At the rev-vdW-DF2 level, breakdown of Co(CH2CHCH2)(CO)2 already adsorbed on Al/Co-terminated CoAl(110) into Co(CH2CHCH2)(CO)* and CO* (remark: an earlier saddle may be higher) shows a breaking Co-O bond distance at the TS of 2.96 Å, an abs(ν_imag) at the TS, rigid slab of 115 cm-1, a total net Bader charge of the adsorbed species in the TS geometry of -1.57 e and a change in forward activation energy on including zero-point energy of -0.03 eV.